DFT results

NH3 adsorbed on fluorinated wurtzite ZnO(0001), with 5.6 bridging F per nm², coverage 0.92 per nm², intact
functional: rev-vdW-DF2//r2SCAN+rVV10
remark: not checked against measurements; the slab has an unscreened polarization field; a bond of the surface opens
adsorption energy, negative when adsorption is favourable: -1.27 eV

noncrystalline Si$_{3}$N$_{4}$ having NH$_{2}$ at 4.3 per nm² and NH at 4.3 per nm², plus the surface species produced by Mo(cht)(CO)$_{3}$ → Mo(cht)(CO)$_{2}$* + CO, reaction Mo(cht)(CO)2* + H2 → Mo(cht)(CO)(H2)* + CO, slab cell with a surface area of 1.16 nm²
functional: r2SCAN+rVV10
remark: its edge-sharing tetrahedra may be unusually reactive; one patch of a glass that a learned potential made; the slab has a lower form
newly formed Mo-H bond length in the product: 1.82 Å

ZnInGaO$_{4}$ [R3m, no. 160], scandium on the indium site (Sc$_{\mathrm{In}}$), 1 × 10²⁰ neutral defects per cm³, ordered configuration, averaged over crystal directions
functional: PBEsol (partly with r2SCAN force constants) + T-matrix and Boltzmann transport
remark: the same calculation in r2SCAN missed its lab check; the real, disordered material conducts heat much less well; probably a little high, from the phonon mesh
lattice thermal conductivity reduction at room temperature: 5.3 %
defect-induced thermal resistivity at room temperature: 2.4 m K/kW

V_Si at the Nb/Si-terminated C40 NbSi$_{2}$(11$\bar{2}$0) surface, lowest-energy termination, no surface reconstruction
functional: RPBE
remark: the same calculation in r2SCAN missed its lab check on pure metals' adatoms; its lowest form is Si vacancy plus Si on Nb's site plus Nb on Si's site; this ideal face wouldn't be stable in equilibrium
diffusion barrier E$_{m}$ along [001]: 1.69 eV
effective diffusion barrier along [001], formation energy plus migration barrier, stoichiometric crystal at 300 °C: 2.91 eV
E$_{TS}$ − E(lowest metastable state) on the migration path along [001]: 1.52 eV